First-principles data

Calculations on NaLi₂Rh₃O₆ [C2/m, #12] with rSCAN (remark: doubtful: it includes the strain energy of another functional's geometry) yield an excess enthalpy over a mechanical mixture of R-3m NaRhO₂ and R-3m LiRhO₂ of 14.77 meV atom⁻¹.